We ran r2SCAN+rVV10 on a 2D sheet of rhombohedral TlGaGe2Te2 (R3m, #160) (1L) (remark: doubtful) and found that its E_vac − E_VBM is 5.23 eV.
We ran PBE on the (11-20) surface of BiAs (R3m) (4.2 Å film) and found that its E_vac − E_VBM is 4.23 eV.
We ran PBE+D3(BJ) on a sheet of HfSSe (Cm) (2 layers) and found that its E_vac − E_VBM is 5.73 eV.
When the (11-20) surface of InAl2As3 (P3m1) (6.2 Å film) is calculated with HSE06@PBE, the E_vac − E_VBM is 5.62 eV.
We ran PBEsol on a (001)-oriented surface of monoclinic LiAgF4 (lithium silver fluoride) (P21/c, #14) (film thickness 4.0 Å) and found that its E_vac − E_VBM is 8.21 eV.
Measurements on AlN (P63mc) find an ionisation energy of 9.5 eV (air-exposed epitaxial film, unchanged after sputter and anneal, synchrotron ARUPS). We ran PBEsol on the (10-10) aluminium nitride surface (film thickness 8.1 Å) and found that its E_vac − E_VBM is 5.71 eV.
When the (10-10) 2H-carborundum surface (P63mc, #186) (H-capped slab of thickness 5.3 Å) is calculated with PBEsol+D3, the E_vac − E_VBM is 5.03 eV.
We ran PBEsol on the (010) orthorhombic Zn3S2Se surface (Imm2, #44) (film thickness 11.6 Å) and found that its E_vac − E_VBM is 5.76 eV.
When the (11-20) surface of CdHg4S5 (R3m) (8.3 Å film) is calculated with PBEsol, the E_vac − E_VBM is 5.61 eV.
When a 2D sheet of monoclinic MgCdCl4 (magnesium cadmium chloride) (C2/m, #12) (1L) is calculated with WC, the E_vac − E_VBM is 7.88 eV.
When the (11-20) surface of Cd3S2Te (P-3m1) (8.0 Å film) is calculated with rev-vdW-DF2, the E_vac − E_VBM is 5.16 eV.
When the (11-20) rhombohedral NaSbSeTe surface (R3m, #160) (film thickness 4.2 Å) is calculated with HSE06@PBE, the E_vac − E_VBM is 4.90 eV.